We ran HSE06 on SnCo (#221) and found that its magnetization M is 0.5 μ_B/atom.
We ran LDA on Pd6FeHf (#123) (-2.4% (001) biaxial strain, out-of-plane dimension fixed) and found that its magnetization M is 0.5 μ_B/atom.